First-principles data

At the r2SCAN level, lithium gallium titanium oxide (LiGaTi$_{2}$O$_{6}$) (space group R3) shows a crystal density of 4.50 g cm⁻³, an energy above the convex hull of competing phases of 40 meV atom⁻¹ and a cohesive energy (E$_{coh}$) of 5.94 eV atom⁻¹.
According to r2SCAN, gallium zirconium nitride (GaZr$_{4}$N$_{3}$) (space group P6$_{3}$/mmc) has a crystal density of 7.03 g cm⁻³, an energy above the convex hull of competing phases of 33 meV atom⁻¹, a cohesive energy (E$_{coh}$) of 6.61 eV atom⁻¹ and a total DOS at the Fermi energy of 0.24 per eV per atom.
According to r2SCAN, LiAlSiTe4 (space group Pm) has a crystal density of 4.33 g cm⁻³, an energy above the convex hull of competing phases of 79 meV atom⁻¹ and a cohesive energy (E$_{coh}$) of 3.16 eV atom⁻¹.
According to r2SCAN+rVV10, GaAl3Sb4 (space group P-43m) has a crystal density of 4.56 g cm⁻³, an energy above the convex hull of competing phases of 2 meV atom⁻¹ and a cohesive energy (E$_{coh}$) of 3.41 eV atom⁻¹.